Within r2SCAN+rVV10, Li2MgSn2Se4 (space group R3m) is found to have a bulk modulus B of 52 GPa.
Within r2SCAN meta-GGA, Li5NbO5 (space group C2/m) is found to have a net magnetic moment μ of 0.00 μB per atom.
Ti3VIr2O (space group Fd-3m) was studied in DFT (PBEsol), where its shear modulus G equals 99 GPa and its modulus of elasticity equals 262 GPa.
FeSi (space group C2/m) was studied in r2SCAN meta-GGA, where its net magnetic moment μ equals 0.73 μB per atom. In experiments on FeSi (phase not stated), the saturation moment per atom is 0.1 μB (5 K, disordered alloy, per Fe atom, magnetisation measurements).
Within r2SCAN meta-GGA, the (103) facet of YbFe2Ge2 (space group I4/mmm) is found to have an OH adsorption energy (r2SCAN) of -0.90 eV, an adsorption energy E_ads of Cl at the r2SCAN level of -1.62 eV and a r²SCAN adsorption energy difference ΔE_Cl − ΔE_OH of -0.72 eV.
Within r2SCAN meta-GGA, the (11-2) surface of GdY17Ga6O36 (space group Cm) is found to have an E_surf of 1.21 J/m2.
KSrB3O6 (space group C222_1) was studied in r2SCAN meta-GGA, where its volume equals 14.8 A^3/atom.
The (001) facet of ZrCoGaAl4 (space group P4/mmm) (slab: large) was studied in r2SCAN meta-GGA, where its adsorption energy E_ads of H at the r2SCAN level equals -0.29 eV, its adsorption energy E_ads of N at the r2SCAN level equals -1.79 eV and its hydrogen adsorption energy minus nitrogen adsorption energy with the r2SCAN meta-GGA functional equals 1.50 eV.
Within r2SCAN meta-GGA, Fe5NiAl4 (space group R3m) is found to have a formation enthalpy of -0.24 eV/atom.
Within RPBE, the (112) facet of NiCu5Ge2 (space group P4/mmm) (slab: large) is found to have a ΔE_H (RPBE) of -0.31 eV, a ΔE_S (RPBE) of -0.99 eV and a hydrogen adsorption energy minus sulfur adsorption energy calculated with the RPBE functional of 0.68 eV.
Hf6Ga3Ge5Si2Te2 (space group I-4m2) was studied in r2SCAN+rVV10, where its net magnetic moment μ equals 0.00 μB per atom.
Within r2SCAN meta-GGA, AlGe14Si (space group F-43m) is found to have a volume of 22.8 A^3/atom.
Within r2SCAN meta-GGA, Tb3Co2Ge3 (space group Cmcm) is found to have a bulk modulus B of 98 GPa.
Within r2SCAN meta-GGA, TaW7 (space group P4/mmm) is found to have a formation enthalpy of -0.05 eV/atom.
Within HSEsol, K7Pb4CuI16 (space group Pm) is found to have a volume of 46.3 A^3/atom.
Cr3Nb9S16 (space group P-6) was studied in r2SCAN meta-GGA, where its volumetric mass density equals 4.63 g/cc, its energy above the convex hull of competing phases equals 108 meV/atom, its E_coh equals 5.29 eV/atom and its density of states at the Fermi level equals 0.36 per eV per atom.
Within r2SCAN meta-GGA, the (0001) facet of Ir2InB (space group P-62m) (slab: large) is found to have an adsorption energy E_ads of H at the r2SCAN level of -0.54 eV, an adsorption energy E_ads of S at the r2SCAN level of -1.74 eV and a hydrogen adsorption energy minus sulfur adsorption energy with the r2SCAN meta-GGA functional of 1.20 eV.
Within HSE06 hybrid DFT, Ni5O6 (space group C2/m) is found to have a calculated energy gap of 1.91 eV.
Within HSE06 hybrid DFT, In14AlSb3As12 (space group P1) is found to have a calculated band gap in the presence of spin-orbit coupling of 0.30 eV, a volumetric mass density of 5.49 g/cc and an energy above the convex hull of competing phases of 15 meV/atom.
Within HSE06 hybrid DFT, LuCuZn2O4 (space group P-3m1) is found to have a calculated energy gap of 2.81 eV.
Within r2SCAN meta-GGA, Hf4C3O (space group Pm-3m) is found to have a net magnetic moment μ of 0.00 μB per atom.
The (001) facet of Ag14As (space group C2/m) (slab: large) was studied in r2SCAN meta-GGA, where its adsorption energy E_ads of S at the r2SCAN level equals -0.15 eV.
Mg3WO6 (space group Ia-3) (ion: Li, by: interstitial, directions: 1) was studied in HSE06 (on a learned potential's structures, which DFT didn't relax again where its forces were small, with any size correction from that potential's own relaxations, and in HSE06's lattice), where its HSE06 migration barrier of interstitial Li along the lowest-energy path equals 0.53 eV.
Within OFR2, Mo9Zn7Al20 (space group C2/m) is found to have a volumetric mass density of 5.90 g/cc and a density of states at the Fermi level of 0.19 per eV per atom.
The (101) facet of monoclinic AgSbS2 (space group C2/c) was studied in r2SCAN+rVV10, where its E_surf equals 0.40 J/m2.
CuZn2AlS4 (space group Pc) was studied in r2SCAN meta-GGA, where its volume equals 19.0 A^3/atom.
Within r2SCAN meta-GGA, the (215) surface of TaW4 (space group I4/mmm) is found to have an E_vac − E_F of 4.20 eV.
La12CoNi9Ir2Al12 (space group Pm) was studied in r2SCAN+rVV10, where its bulk modulus B equals 86 GPa.
PrNi2As2 (space group P4/nmm) was studied in r2SCAN meta-GGA, where its volume equals 16.7 A^3/atom.
Within r2SCAN meta-GGA, ZnBeSe2 (space group Pmc2_1) is found to have a volume of 19.9 A^3/atom.
Within r2SCAN meta-GGA, Th7Ni3 (space group P6_3mc) is found to have a net magnetic moment μ of 0.00 μB per atom.
Cs4Be3As2S2 (space group Cccm) was studied in HSEsol, where its calculated energy gap equals 1.93 eV.